r2SCAN run on CaTb5Al3 (space group P63/mcm) finished: formation enthalpy = -0.32 eV/atom
r2SCAN run on Bi0.75Sb0.25O2 (space group C2/c), random solid solution finished: formation enthalpy = -1.20 eV/atom
r2SCAN run on Cu2ZnSn0.875Ge0.125S4 (space group I-4), random solid solution finished: formation enthalpy = -0.57 eV/atom
r²SCAN+rVV10 run on HgCdTe2 (space group Pbcn) finished: formation enthalpy = -0.31 eV/atom
r²SCAN+rVV10 run on SrCoGa (space group P4/nmm) finished: formation enthalpy = -0.19 eV/atom
r²SCAN+rVV10 run on I-Cu2WS4 (space group I-42m) finished: formation enthalpy = -0.52 eV/atom
r2SCAN run on BaGdCo2O5 (space group P4/mmm) finished: formation enthalpy = -2.32 eV/atom
r2SCAN run on Ta0.25Cr0.75 (space group Im-3m), random solid solution finished: formation enthalpy = 0.16 eV/atom
r2SCAN run on NdRu2P2 (space group I4/mmm) finished: formation enthalpy = -1.12 eV/atom
r²SCAN+rVV10 run on BiCrS2 (space group P21/m) finished: formation enthalpy = -0.77 eV/atom
r2SCAN run on Fe0.75Co0.25Pt (space group P4/mmm), random alloy finished: formation enthalpy = -0.31 eV/atom
r2SCAN run on IrCuB (space group Fdd2) finished: formation enthalpy = -0.21 eV/atom
r²SCAN+U run on Co0.5Mg0.5F2 (space group P42/mnm), random solid solution finished: formation enthalpy = -3.10 eV/atom
r²SCAN+U run on Ni0.5Fe1.5GeO4 (space group Fd-3m), random alloy finished: formation enthalpy = -1.68 eV/atom
r2SCAN run on V0.5Cr0.5Si2 (space group P6222), random solid solution finished: formation enthalpy = -0.34 eV/atom
r2SCAN run on rhombohedral Ca3SiO5 (space group R3m) finished: formation enthalpy = -3.25 eV/atom [experimental value: formation enthalpy -700.6 kcal/mol (hatrurite)]